sinoite (disilicon dinitride oxide), defect pair of an O-on-N antisite and substitutional B on the Si site (ON–BSi), charge-state-specific ground-state geometry | DFT-HSE06 (remark: the supercell may bias an open shell's anisotropy; not checked against measurements) | ΔE_form at ε_vol = -1.5% (hydrostatic), q = +1, EF at VBM -109 meV | ΔE_form at ε_vol = +1.5% (hydrostatic), q = +1, EF at VBM 96 meV | formation energy at -2% (001) biaxial strain relative to the unstrained crystal, charge state +1, Fermi level at the valence band maximum -264 meV | formation energy at +2% (001) biaxial strain relative to the unstrained crystal, charge state +1, Fermi level at the valence band maximum 132 meV | change in defect formation energy at -1% strain under uniaxial stress along [100], charge state +1, Fermi level at the VBM -66 meV
zinc-blende gallium arsenide, interstitial Mo (Mo_i), charge-state-specific ground-state geometry | DFT-HSE06 | ΔE_form at ε_vol = -1.5% (hydrostatic), q = +1, EF at VBM 59 meV | ΔE_form at ε_vol = +1.5% (hydrostatic), q = +1, EF at VBM -54 meV | ΔEf at -2% biaxial strain in the (001) plane, lowest-energy defect orientation, q = +1, EF = E_VBM 157 meV | ΔEf at +2% biaxial strain in the (001) plane, lowest-energy defect orientation, q = +1, EF = E_VBM 46 meV | change in defect formation energy at -1% strain under uniaxial stress along [110] for charge state +1, most favorable orientation, Fermi level at the VBM 73 meV | change in defect formation energy at +1% strain under uniaxial stress along [110] for charge state +1, most favorable orientation, Fermi level at the VBM 3 meV